DFT results

formula	space group	case	functional	remark	result	lab value
Se2S	P21	Cl substituting for Se (site 2 of 2), 1 in 24	r2SCAN+rVV10	doubtful: it includes the strain energy of another functional's geometry	substitution energy E$_{sub}$ 0.6 eV	-
Na3ScF6	P21/c	Se substituting for F (site 1 of 3), 1 in 24	mBEEF	doubtful: it includes the strain energy of another functional's geometry	substitution energy E$_{sub}$ 6.4 eV	-
CoPt4	-	(10-11) film, about 7 Å thick ({733} on the underlying cubic axes)	HSE06	-	near-Fermi-level density of states (DOS, window half-width ≈ 0.2 eV) 0.505 states/eV per atom; spin polarisation in the vicinity of the Fermi level -44.31 %; largest atomic spin magnetic moment 2.453 μ_B	-
bowieite (Rh$_2$S$_3$)	-	-	r²SCAN	-	formation energy from the elements -0.6 eV per atom	formation enthalpy = -262.47 kJ/mol (298 K)
NbN	P-62m	Ta substituting for Nb (3-fold site), 1 in 18	HSE06	-	near-Fermi-level density of states (DOS, window half-width ≈ 0.4 eV) 0.098 states/eV per atom	-
barium chromium oxide BaCrO$_4$	I4$_1$/amd, No. 141	-	HSE06	-	calculated width of the largest electronic gap close to E$_F$ 3.846 eV; calculated ε(lowest unoccupied) − ε(highest occupied) 3.846 eV	BaCrO4 (Pnma): band gap = 2.6 eV
Rb4KNaAs2	P-6m2	-	HSE06	-	formation energy from the elements -0.3 eV per atom	-
intermetallic RuPtNi$_2$Al$_2$	-	thin (110)-oriented layer, ~8 Å thick	HSE06	-	near-Fermi-level density of states (DOS, window half-width ≈ 0.2 eV) 0.417 states/eV per atom	-
Al3PAs2	C2	(100) surface, 5.9 Å film	MACE-MPA-0 (machine-learned potential)	-	γ$_{surf}$ 0.7 J/m2	-
M-YTaO$_4$	C2/c, No. 15	Cd substituting for Ta, 1/4 substitution	LDA	doubtful: it includes the strain energy of another functional's geometry	substitution energy E$_{sub}$ 12.8 eV	-
magnesium osmium ruthenium oxide Mg$_2$OsRuO$_8$	P2, No. 3	-	r²SCAN	doubtful	calculated VBM–CBM gap 0.0 eV	-
intermetallic Mg$_5$Sc$_3$	Cmmm, No. 65	Zr substituting for Sc (14-fold site), 1/12 substitution	vdW-DF2	-	near-Fermi-level density of states (DOS, window half-width ≈ 0.4 eV) 0.907 states/eV per atom	-